DFT results

formula	case	theory	remark	result	experiment
Co/CdTe (110)	-	r2SCAN with HSE06 band edges	this method failed a lab check: a barrier's change between two contacts on one III–V crystal; this method failed a lab check: a barrier's change between two nitrides or other such compounds on Si or Ge	electron barrier 0.23 eV; hole barrier 1.02 eV	Co on CdTe: Schottky barrier for electrons = 0.7 eV (single crystal, n-type, chemically etched (Br in methanol) surface, approximate, I-V)
Pd/Si (111)	-	r2SCAN with HSE06 band edges	-	electron barrier 0.62 eV; hole barrier 0.49 eV	Pd on Si: Schottky barrier for electrons = 0.81 eV (n-type), Schottky barrier for holes = 0.488 eV (p-type, I-V)
TiAl3 on Ge(110)	-	r2SCAN with HSE06 band edges	this method failed its lab check	electron barrier 0.47 eV; hole barrier 0.18 eV	-
Ru (0001)/SrZn$_2$As$_2$ (0001)	-	r2SCAN+rVV10 with HSE06 band edges	this method failed a lab check: a barrier's change between two metals on one substrate	electron barrier 0.27 eV; hole barrier 0.81 eV	-
Ti (0001)/BaF$_2$ (110) interface	-	r2SCAN+rVV10 with HSE06 band edges	-	electron barrier 1.60 eV	-
YNi3 on InAlP2(001)	-	r2SCAN with HSE06 band edges	this method failed its lab check	electron barrier 0.73 eV; hole barrier 1.51 eV	-
LiPb (10$\bar{1}$1)/MgF$_2$ (100)	-	r2SCAN+rVV10 with HSE06 band edges	this method failed a lab check: a barrier's change between two metals on one substrate	electron barrier 1.15 eV; hole barrier 8.49 eV	-
Al_Si substitutional impurity at the MoSi$_2$(110)∥Si(111) interface	1.95×10¹⁴ per cm²	r2SCAN	an idealized interface; this method failed its lab check	electron barrier 0.47 eV; hole barrier 0.31 eV	-